Simulation summary

When a 3-layer stack of MoSi2N4 in AbBcBbA BaAcAaB AbBcBbA stacking (sites lettered from the bottom, anions in capitals) is calculated with LDA (remark: not checked against measurements), the valence band maximum with respect to the top-surface vacuum level is -5.476 eV and the CB edge position vs. top vacuum level is -3.813 eV.
We ran r2SCAN+rVV10 on hydroxylated wurtzite ZnO(0001), with 5.6 bridging OH per nm², after adsorbing 1.8 HF per nm² (1.08 nm² cell) (remark: a rebuilt layer, which a real surface needn't reach; the polar slab has an unscreened field) and found that its mean QTAIM (Bader) atomic charge of added H bonded to 1 O is 0.64 e and its ⟨d(H–O)⟩ for added H bonded to 1 O is 0.988 angstrom.
We ran r2SCAN with HSE06 band edges on interstitial B in 3C-SiC [F-43m] (remark: a lower state may be missing; an unsure finite-size correction) and found that its (3+/2+) level relative to the valence band maximum is 1.39 eV and its (3+/2+) level's depth below the conduction band minimum is 0.84 eV.
When H adsorbed on a freestanding phosphorene monolayer is calculated with dielectric-dependent range-separated hybrid r2SCAN (remark: such values missed their lab check), the (+/0) level relative to the valence band maximum is 0.93 eV, the (+/0) level's depth below the conduction band minimum is 1.22 eV, the ε(+1/0) − E_vac is -4.83 eV, the (0/-) level relative to the valence band maximum is 1.69 eV, the (0/-) level's depth below the conduction band minimum is 0.47 eV and the ε(0/-1) − E_vac is -4.07 eV.